Simulation summary

r²SCAN predicts that Ga3As3Te4Se2 [P-1] has a computed bandgap energy of 0.0 eV.
HSE gives Nb3FeRh2 [P4/mmm] a computed bandgap energy of 0.0 eV.
GGA-PBEsol predicts that AlPtY2 [Amm2] (on the lattice of La2PtAl) has a computed bandgap energy of 0.0 eV.
CAM-B3LYP predicts that AlGaSb2 [R3m] (-1.2% biaxial strain in the (0001) plane) has a computed bandgap energy of 3.5 eV.
HSE predicts that Ag4MgCa [F-43m] has a computed bandgap energy of 0.0 eV.
HSE12s predicts that RuVGe [P-6m2] has a computed bandgap energy of 0.0 eV.
HSE gives Ca2BN2Br [R-3m] a computed bandgap energy of 4.0 eV.
HSE gives Al3CuP2S2 [P-4m2] a computed bandgap energy of 2.3 eV.
r2SCAN50 gives Pb2CaBrCl5 [Cm] a computed bandgap energy of 7.3 eV.
OFR2 gives Ag3PSe4 [P-43m] a computed bandgap energy of 0.0 eV.
r²SCAN predicts that MgRh2NiC [P4/mmm] (-2.4% biaxial strain in the (110) plane, other dimensions held) has a computed bandgap energy of 0.0 eV.
HSE predicts that InLiCs2Cl6 [Fm-3m] (at 1 GPa) has a computed bandgap energy of 4.4 eV.
HSE06+D3(BJ) predicts that SnHfS4 [P2/m] has a computed bandgap energy of 0.9 eV.
HSE gives HgZnCuBS4 [I-4] a computed bandgap energy of 1.9 eV.
HSE gives Nb2HfO7 [Pa-3] a computed bandgap energy of 5.3 eV.
LDA predicts that IrCo3Ge4 [Pm] has a computed bandgap energy of 0.0 eV.
r2SCAN+rVV10 predicts that Ir2AsPO8 [Imm2] (remark: doubtful: the gap is so narrow that the bands may be crossed or inverted) has a computed bandgap energy of 0.1 eV.
HSE gives Mg3BN3 (magnesium boron nitride) [P4/mmm] a computed bandgap energy of 1.4 eV.
r2SCAN+D3(BJ) predicts that In2SeS [P2/m] has a computed bandgap energy of 1.0 eV.
DD-r2SCANH predicts that AlGa2BP4 [I-42m] has a computed bandgap energy of 1.9 eV.
HISS+SOC predicts that SnMg4Se2Te3 [R3m] (+1% biaxial strain in the (0001) plane) has a computed bandgap energy of 0.5 eV.
DD-r2SCANH predicts that MgSr2Sb2 [Cmc21] has a computed bandgap energy of 1.7 eV.
WC gives CdSnN2 (cadmium tin nitride) [I-42d] a computed bandgap energy of 0.0 eV.
r²SCAN predicts that RhKS2 [R-3m] (on the lattice of AgRhS2) has a computed bandgap energy of 0.2 eV.